| Formula | Space group | Theory | Cell volume per atom [Å3/atom] |
|---|---|---|---|
| EuLu$_{6}$ZrMo$_{12}$O$_{48}$ | P1 | r²SCAN | 20 |
| Cd$_{4}$B$_{6}$O$_{13}$ | I-43m | r²SCAN | 10 |
| YMgBePN$_{4}$ | I-4 | r²SCAN | 10 |
| Li$_{12}$Cu$_{10}$Te$_{11}$ | C2 | r2SCAN+rVV10 | 19 |